When B6N3As2P (P31m) is calculated with DFT (PBE), the excess enthalpy over a mechanical mixture of P3m1 B2NP and P3m1 B2NAs is -0.084 meV/atom. When B6N3AsP2 (P31m, trigonal) is calculated with DFT (PBEsol) (remark: doubtful: it includes the strain energy of another functional's geometry), the excess enthalpy over a mechanical mixture of P3m1 B2NP and P3m1 B2NAs is -1.043 meV/atom.